Computed values

| formula | theory | remark | result |
|---|---|---|---|
| amorphous As24Sb22Ge5Se49 | r2SCAN with HSE06's shift | a learned potential made the glass; this method failed a lab check: Tauc gap, between like materials | calculated Tauc-plot optical bandgap 1.11 eV |
| amorphous Hf73Si22Ta5 oxide | r2SCAN+rVV10 | a learned potential made the glass | gravimetric density 7.807 g/cm³; Young's modulus (Y) 137 GPa; mean cation coordination number 5.80; average nearest-neighbor bond length 2.030 Å; ΔEf -3.50 eV/atom |
| a-TaScHfOx (Ta:Sc:Hf = 58:27:15) | DFT (r2SCAN) | a learned potential made the glass | dielectric constant κ (static) 19.0 |
| a-B-Si-La-O-N (cation ratio B:Si:La = 54:38:8, N/(N+O) = 0.24) | DFT (r2SCAN) | a learned potential made the glass | dielectric constant κ (static) 5.84 |
| amorphous Sb22Ge13Se65 | r2SCAN with HSE06's shift | a learned potential made the glass; this method failed a lab check: Tauc gap, between like materials | calculated Tauc-plot optical bandgap 1.64 eV |
| a-HfYNbZrOx (Hf:Y:Nb:Zr = 58:20:16:6) | r2SCAN with HSE06's shift | a learned potential made the glass | calculated Tauc-plot optical bandgap 4.38 eV; index of refraction (n) for 633 nm light 2.121 |
| amorphous Ge33Nb26Ti22Te19 oxide | DFT (r2SCAN) | a learned potential made the glass | dielectric constant κ (static) 18.3 |
| a-Si₀.₀₇C₀.₉₃:H (29 at.% H, 1.727 g/cc) | r2SCAN+rVV10 | a learned potential made the glass | Young's modulus (Y) 101 GPa; average coordination number 3.23; average nearest-neighbor bond length 1.517 Å; ΔEf 0.253 eV/atom; pressure P -0.63 GPa |